First-principles data

Q: What does DFT-HSE06 give for La2Lu4IrTe2 in Amm2 (remark: doubtful: the cell and its end members may not have kept one structure)?
A: The energy of mixing from La6IrTe2 and Lu6IrTe2 in the P-62m structure is 108.5 meV/atom.